Calculated properties

CsRbAu2Cl6 (space group I-4m2) / HSE06 / calculated band gap: 0.8 eV
NbW3O8 (space group P1, no. 1) / r2SCAN (remark: the magnetic order is undecided) / maximum on-site magnetic moment: 0.16 Bohr magnetons / saturation magnetisation μ_0M_s: 0.00 T / spin polarization ratio at the Fermi energy (absolute value): 0.0 % / energy change from FM to the most stable non-FM ordering: -3 meV per magnetic atom
Tl3SbSe3 (space group R3m, no. 160) / r²SCAN+rVV10 / magnetic moment: 0.0 μB per atom
La2SeS2 (space group Pnma, no. 62) / HSE06 / calculated minimum direct band gap: 1.47 eV / density: 5.39 g cm⁻³
Cs2KYF6 (space group Fm-3m, no. 225) / r2SCAN / optical dielectric constant calculated with r2SCAN: 2.14
FeOF (space group Pmn21, no. 31) / r²SCAN+U / maximum on-site magnetic moment: 3.86 Bohr magnetons / saturation magnetisation μ_0M_s: 0.00 T / energy change from FM to the most stable non-FM ordering: -227 meV per magnetic atom [measured: FeOF (tetragonal, P42/mnm): ordered moment 4.8 μB (for Fe, neutron diffraction)]
CoFeCl6 (space group P2/m, no. 10) / r²SCAN+rVV10 / density: 3.15 g cm⁻³ / decomposition energy ΔEd (compound minus competing phases): 4 meV per atom / E_coh: 3.27 eV per atom
ScZnPO (space group R-3m), start: r²SCAN / G0W0@r²SCAN / smallest direct quasiparticle gap from G0W0 on top of r2SCAN: 1.78 eV / ΔEg (direct minus fundamental, G0W0 from r²SCAN): 0.06 eV